Q: What does r²SCAN on HSE06 geometries give for Ba_Hf–Ta_Hf in monoclinic HfO2 (space group P2_1/c) (q = -2, S = 1/2, approximately C1 symmetry)?
A: The total spin population on the Ba atoms is 0.00 electrons, the total spin population on the Hf atoms is 0.11 electrons, the total spin population on the O atoms is 0.26 electrons and the total spin population on the Ta atoms is 0.63 electrons.